First-principles data

With r²SCAN+rVV10, we obtain for a shorted ZrO2 FeCAP (Pca21 phase, (001) orientation) with RhAl(110) on both sides (8 cation planes thick, CsCl-type RhAl strained to fit the film, abrupt single-domain model, polarization counted from cubic fluorite, polarized from bottom to top, with one O moved from the film's outermost layer into the electrode at the top interface, one per 80 Å², neutral cell, planes counted from the interface that the polarization points away from) (remark: not checked against measurements; an electrode reconstructed; the defect may be spread over several sites) a change in band position relative to the Fermi level in cation plane 1 on introducing the defect of -0.03 eV, a change in band position relative to the Fermi level in cation plane 2 on introducing the defect of -0.05 eV, a change in band position relative to the Fermi level in cation plane 3 on introducing the defect of -0.06 eV, a change in band position relative to the Fermi level in cation plane 4 on introducing the defect of -0.08 eV, a change in band position relative to the Fermi level in cation plane 5 on introducing the defect of -0.09 eV and a change in band position relative to the Fermi level in cation plane 6 on introducing the defect of -0.11 eV.
With r²SCAN+rVV10, we obtain for a shorted capacitor of polar (Pca21) Hf0.5Zr0.5O2 (001) between Mo(110) electrodes (8 cation planes thick, ordered alloy, bcc Mo strained to fit the film, abrupt single-domain model, polarization counted from cubic fluorite, polarized from bottom to top, with one added O atom between cation planes 5 and 6 from the bottom, one per 79 Å², neutral cell, planes counted from the interface that the polarization points away from) (remark: not checked against measurements; the added atom left the layer that it was put in; the defect may be spread over several sites) a change in band position relative to the Fermi level in cation plane 1 on introducing the defect of 0.15 eV, a change in band position relative to the Fermi level in cation plane 2 on introducing the defect of 0.35 eV, a change in band position relative to the Fermi level in cation plane 3 on introducing the defect of 0.51 eV, a change in band position relative to the Fermi level in cation plane 4 on introducing the defect of 0.64 eV, a change in band position relative to the Fermi level in cation plane 5 on introducing the defect of 0.71 eV and a change in band position relative to the Fermi level in cation plane 6 on introducing the defect of 0.67 eV.